Simulation summary

crystal & case & theory & ¹¹B Fermi contact term A$_{iso}$ [MHz] & ¹¹B anisotropic hyperfine constant b (A∥ = a + 2b) [MHz] & C$_{Q}$(¹¹B) [MHz] & site spin magnetisation (Voronoi-cell integration) [electrons] \\
\hline
hexagonal boron nitride & B monovacancy (V$_\text{B}$), at the measured lattice, charge -2, spin 1/2, about Cs symmetry, nucleus: B with 3 N at 1.43 to 1.45 Å, 3.78 Å from the atom with the most spin, mean of 2 alike & DD-PBE0 on HSE06 geometries & 1.98 & 0.53 & 3.72 & 0.002 \\